Compound & Symmetry & System & Method & Remark & Result \\
\hline
Co5Ga6 & Immm & - & PET-OMat-S (machine-learned potential) & - & lowest optical phonon at the zone centre (negative if imaginary) 102.0 cm⁻¹ \\
V8FeCoZn2 & I4/mmm & - & DFT-PBEsol & - & lowest optical phonon at the zone centre (negative if imaginary) 61.79 cm⁻¹ \\
Cr$_{5}$Se$_{4}$ & I4/m & - & BEEF-vdW & doubtful: it includes the strain energy of another functional's geometry & formation energy -0.2 eV per atom \\
Zr6CBi & R-3 & - & HISS & - & volume 21 Å³ per atom \\
CdCoCsH$_{6}$ & P312 & at 3 GPa & MN12-L & - & computed smallest direct gap 1.835 eV \\
Mg$_{2}$O$_{6}$SbSc & R3 & - & DFT-PBEsol & - & bulk modulus 167 GPa \\
RbKNaP & P63mc & - & hybrid DFT (HSE06) & - & onset of strong absorption (10 per μm) 2.106 eV; reflectance at 589 nm 27.25 %; refractive index at 589 nm 3.107; extinction coefficient at 589 nm 0.464; refractive index at 193 nm 0.728; extinction coefficient at 193 nm 1.048 \\
α-lithium iodate & - & +2% uniaxial strain along [0001] & DFT (r2SCAN) & - & mean electron effective mass 0.75 electron masses \\
ordered Mg$_{0.25}$Zn$_{0.75}$Se$_{0.75}$Te$_{0.25}$ & R3m & - & MACE-MPA-0 (machine-learned potential) & - & volume 26 Å³ per atom \\
Nb3Co3Al2 & R32 & - & N12 & - & volume 14 Å³ per atom \\
Mg2PbSe2Te & Cmc21 & - & WC & - & computed smallest direct gap 1.890 eV \\
Al4B2N2As3P & P1 & - & TASK & - & median energy of the optical transitions 6.144 eV \\
MnSnTe$_{4}$Tl$_{2}$ & I-42m & - & DFT-PBEsol & - & net magnetic moment 0.0 μB per atom \\
W2RuCo & P4/mmm & - & DFT (r2SCAN) & - & elastic constant C13 224.8 GPa; elastic constant C33 479.5 GPa; elastic constant C44 167.5 GPa; Poisson's ratio (Hill average) 0.315 \\
Ga$_{3}$LaNi & I4mm & +1.5% uniaxial strain along [001] & hybrid DFT (HSE06) & - & density of states within about 0.2 eV of the Fermi level 0.344 states/eV per atom \\
ScTaRu & Pmmm & - & PBEsol+DMFT & - & largest lasting moment of a d shell in the paramagnet 0.048 μB; largest instantaneous moment of a d shell 1.468 μB; mass enhancement of the quasiparticles 1.024 \\